DFT results

crystal; symmetry; system; theory; theoretical band gap [eV]; lab value
cubic SbRb3; Fm-3m; -; HSE06@PBE; 1.1; band gap = 1.0 eV (cubic, Li3Bi type, p-type)
SnSi3O8; P-4m2; -; DFT (r2SCAN); 4.3; -
In4GaAlSb6; P3m1; -; DFT (PBEsol); 0.0; -
Sc3In2N5; I4/mmm; +1% biaxial strain in the (001) plane; RPBE; 0.5; -
ordered Cd0.25Zn0.75Se0.5Te0.5; Pm; +1.2% biaxial strain in the (001) plane; DFT (PBEsol); 0.6; -
SrPbSbI; Pmm2; on the lattice of SrPbAsI; hybrid DFT (HSE06); 0.8; -
ordered MoVS3.5Se0.5; P3m1; -; DFT (PBE); 0.0; -
B1 magnesium oxide; -; -; B3LYP; 6.7; band gap = 7.83 eV